Within r2SCAN+rVV10 on rev-vdW-DF2 geometries, an ordered monolayer of the phosphonic acid C12H27O3P (R-PO(OH)2 → RPO3H* + ½ H2, R = dodecyl) on clean Nb(110) (remark: this kind of calculation missed its lab check) is found to have a most favourable monolayer density in terms of energy per molecule (of 3.72, 4.34 and 5.21) of 3.72 molecules/nm².
An interstitial Co atom in ZnInGaO4 (space group R3m) was studied in HSE (remark: a lower state may be missing; a further charge may be stable; this method missed its lab check), where its lower end of the stable charge-state range equals 0.00 e.
An O atom (bonded to 1 In and 2 Ga; 1.95 Å from the defect) at interstitial H (charge +1; as a hydroxyl; nearest metals Ga at 2.4 Å, Ga at 2.6 Å, Ga at 2.9 Å, Ga at 2.9 Å and In at 3.1 Å) in amorphous indium-gallium oxide (1:5 In:Ga) was studied in LAK on r2SCAN geometries (remark: such values missed their lab check; a learned potential made the glass; includes a lasting rearrangement of the glass; the sign means little, as η is near 1), where its ¹⁷O C_Q equals -4.02 MHz.
Si on Hf's site next to W on Hf's site in monoclinic HfO2 (space group P21/c) (net spin 1 μB at charge -1 and 2 μB at charge -2, in a metastable form at charge -1) was studied in HISS (remark: may be a broken-symmetry spin state; a lower electronic state was found; the host also self-traps holes; such values missed their lab check), where its luminescence band width at 0 K for capture of a hole by the defect with charge -2 equals 0.50 eV.
Within HSE06-D3(BJ)//r2SCAN+rVV10 with a CCSD(T) cluster correction, the etch step (*Si)(*SiH)2SiH + F2(g) → (*Si)(*SiH)2SiF + HF(g) (F2 replacing H) on Si(110) with a monolayer of H (one on each outermost Si atom) (periodic slab with a lateral area of 1.25 nm²) (remark: not checked against measurements) is found to have a ΣE(isolated products) − ΣE(isolated reactants) of -6.74 eV.
Within ωB97M-V//ωB97X-D3(BJ), Rh(acac)(cod) + SiHCl3 → Rh(SiCl3)(cod) + Hacac (gas phase) (Hacac: acetylacetone (enol), acac: acetylacetonate, cod: 1,5-cyclooctadiene) (remark: not checked against measurements; an atom bridges the metal and another atom in the product) is found to have an enthalpy change of the reaction at 298 K of 82.6 kJ mol⁻¹, a ΔG of reaction at 100 °C and 1 bar of 69.5 kJ mol⁻¹, a ΔG of reaction at 200 °C and 1 bar of 66.5 kJ mol⁻¹, a ΔG of reaction at 300 °C and 1 bar of 63.5 kJ mol⁻¹ and a ΔG of reaction at 400 °C and 1 bar of 60.6 kJ mol⁻¹.
Within PBEsol on HSE06 geometries, a complex of Al at the Hf position and an interstitial H atom in HfZrO4 (space group Pc) (polar orthorhombic phase, Hf and Zr in alternate (001) planes, charge -1, spin 1/2, about C1 symmetry, nucleus: Zr with 7 O at 2.04 to 2.31 Å, 3.55 Å from the atom with the most spin) (remark: hardly checked against measurements for such a metal; this charge is never the stable one; much of the isotropic part may be the PAW potential's error; the isotropic part is numerically unsure by about 3 MHz; the orbital term is left out, and may be large; the isotropic part lacks core polarization) is found to have an isotropic component of the ⁹¹Zr hyperfine tensor of -5.36 MHz.
Within r²SCAN, a Zn atom (bonded to 4 O; 3.50 Å from the defect) at an O vacancy holding one H (charge -1; as H on metal; the missing O was bonded to 1 In and 2 Ga; nearest metals In at 1.8 Å, Ga at 1.8 Å, Ga at 2.4 Å, Ga at 3.2 Å and Ga at 3.3 Å) in amorphous In-Ga-Zn oxide (In:Ga:Zn = 1:4:1) (remark: such values missed their lab check; a learned potential made the glass; metals trap two of the electrons, and in HSE06 such forms are almost never as stable as charge +1) is found to have a nuclear quadrupole coupling constant C_Q of ⁶⁷Zn of 22.2 MHz and an electric field gradient asymmetry parameter of 0.64.
the oxidation of the Si-Si bond in the silicon cluster model SiF3-SiH3 by aqueous H2O2/HCl (stepwise oxidation by 1 molar preassociated etchant with 3 added explicit waters) was studied in r2SCAN-D4/SMD//B3LYP-D4 (remark: this method missed its lab check; the change with temperature is unreliable), where its log₁₀(k_TST/s⁻¹) per bond (80 °C, [preassociated etchant] = 1 M) equals 5.9.
Na at the Ge position in zinc-blende GeSi was studied in DD-RSH-CAM (remark: not converged with the cell's size), where its zero-phonon line (ZPL) for electron capture at q = 0 equals 0.54 eV.
Interstitial Cl in 3C-SiC (space group F-43m) (charge +1) was studied in PBEsol (partly with r2SCAN force constants) + T-matrix (remark: not checked against measurements; the defect's scattering is probably a little low; a charged defect's resonance can depend on the cell's size; from a small supercell, whose images affect the defect strongly), where its lowest resonance frequency in phonon scattering from the phase shifts, including broad resonances equals 4.4 THz.
C on S's site next to C on S's site in 2H-MoS2 (space group P63/mmc) (2H polytype, at the measured lattice, charge -2, D3h symmetry, local vibrational mode: the 2nd highest of 4, shared by the defect's C and C, 2-fold degenerate) was studied in RPBE, where its wave number within the harmonic approximation equals 685 cm^-1.
oxygen vacancy near the a-La2O3/a-SiO2 interface (2.4 Å into the amorphous La2O3 from interface 1, total charge 0, reaction: the O vacancy + H2 → 2 H on its cations) was studied in r2SCAN+rVV10 (remark: one path at one site in one model; a doubtful saddle; no saddle lies above both ends; a lower spin state wasn't relaxed; not checked against measurements), where its reverse reaction barrier equals 1.59 eV.
Within G0W0@ωB97X-D3(BJ)//ωB97X-D3(BJ), gaseous GeF4(SMe2) (name: (dimethyl sulfide)tetrafluorogermanium) is found to have an ionization energy of occupied level 7, counted from the highest, degenerate levels grouped of 15.2 eV, an ionization energy of occupied level 8, counted from the highest, degenerate levels grouped of 15.7 eV, an ionization energy of occupied level 9, counted from the highest, degenerate levels grouped of 16.0 eV, an ionization energy of occupied level 10, counted from the highest, degenerate levels grouped of 16.1 eV, an ionization energy of occupied level 11, counted from the highest, degenerate levels grouped of 16.7 eV and an ionization energy of occupied level 12, counted from the highest, degenerate levels grouped of 16.9 eV.
subsurface interstitial O under the Si-terminated ZrSi2(021) surface (axes c < a < b, 1.6 O atoms/nm², most stable site 2.58 to 5.16 Å deep) was studied in rev-vdW-DF2, where its Δz of O from the topmost clean-surface atoms (positive outward) equals -4.06 Å, its distance between O and the closest Si atom equals 1.65 Å, its distance between O and the closest Zr atom equals 2.10 Å and its Bader charge of the oxygen atom equals -1.51 e.
Within HSE, C interstitial near the 4H-SiC(11-20)/nitrided SiO2 interface (0.9 Å from interface 2 inside 4H-SiC, 1 C + 2 Si bonds in charge state +2, 4 Si bonds in charge state -2) (remark: one site in one model; a metastable level; the defect moves or rebonds away from this site; not converged with the cell's size; this method missed its lab check) is found to have a -1/-2 CTL referenced to the VBM of amorphous SiO2 of 4.56 eV and a (-1/-2) charge transition level below the CBM of amorphous SiO2 of 2.92 eV.
An O atom (bonded to 1 Ga and 2 Zn; 3.19 Å from the defect) at an O vacancy with one H 2.6 Å away (charge -1; as H on metal; the missing O was bonded to 4 Zn; the metals nearest to the vacant site are Zn at 1.5 Å, Zn at 1.6 Å, Zn at 1.8 Å, Zn at 2.1 Å and Zn at 3.5 Å) in amorphous gallium-zinc oxide (1:2 Ga:Zn) was studied in HSE06 on r2SCAN geometries (remark: such values missed their lab check; a learned potential made the glass; metals trap two of the electrons, and in HSE06 such forms are almost never as stable as charge +1), where its ¹⁷O C_Q equals 5.23 MHz.
The band of the torsion of CH3 bonded to three Ru (2 modes per cell) at the reacting site before the step AlMe2* → AlMe* + Me* (earlier: AlMe3 monomer dissociates at its bond to Me) on clean Ru(0001) (lateral cell size 1.0 nm²) was studied in r2SCAN+rVV10 (remark: such values missed their lab check in r2SCAN+rVV10; one Me had left the Al atom beforehand, which the equation doesn't show; other bonds also changed, which the equation doesn't show), where its ω_harm (intensity-weighted mean) equals 479 cm^-1 and its ν̃_harm with H replaced by ²H equals 340 cm^-1.
monoclinic (P21/c) HfO2 with Al on 3.12% of the cation sites, Y on 3.12% of the cation sites and compensating vacancies on 1.56% of the O sites (stress-free, one quasi-random Hf30AlYO63 cell) was studied in LDA, where its mean static dielectric constant at fixed strain equals 17.6, its lowest eigenvalue of the clamped static dielectric tensor equals 14.8, its intermediate principal value of the clamped static dielectric tensor equals 18.5 and its largest eigenvalue of the static dielectric tensor at fixed strain equals 19.4.
Within r2SCAN+rVV10, layered hexagonal (held flat) GaN with Mg on 18.8% of the cation sites and compensating vacancies on 6.25% of the N sites (stress-free, one quasi-random Ga39Mg9N45 cell) is found to have a Bader charge of Ga (average) of 1.65 e, a Bader charge of Mg (average) of 1.69 e and a Bader charge of N (average) of -1.76 e.
Within r²SCAN, a complex of N at the O position and an O vacancy in rutile GeO2 (charge -1, C1 symmetry, atom: the defect's N, with 3 Ge as neighbours) is found to have an Einstein wavenumber ν̃_E in the stiffest direction with the remaining atoms held fixed of 914 cm^-1, a ν̃_E (intermediate-stiffness axis, all other atoms fixed) of 780 cm^-1 and a lowest vibrational wavenumber from the single-atom partial Hessian (all other atoms frozen) of 357 cm^-1.
C at the Te position in BiSbTe3 (space group P2/m) (ordered alloy, Wyckoff position 1a, neighbors: 4 Sb + 2 Bi, mean distance 3.21 Å, elemental reservoirs) was studied in rev-vdW-DF2 with HSE06 band edges (remark: an unsure finite-size correction; not checked against measurements), where its formation energy with the Fermi level at midgap equals 4.36 eV and its equilibrium charge state for a mid-gap Fermi level equals -2 e.
TaC (space group Fm-3m) was studied in r²SCAN (remark: not checked against measurements), where its area-normalised bulk conductance in the ballistic limit ([1-21] direction, 300 K) equals 1.11 ×10¹⁵ S/m².
The V_C–N complex in TiC (space group Fm-3m) (nearest neighbors of N: 6 Ti) was studied in r²SCAN, where its closest N-Ti contact equals 2.16 Å and its d(N–V_C) with the vacancy at the nearest ideal C site equals 0.00 Å.